First-principles data

We ran r2SCAN on Pd3PtGa4 (R3) and found that its elastic constant (C15) is 0.9 GPa.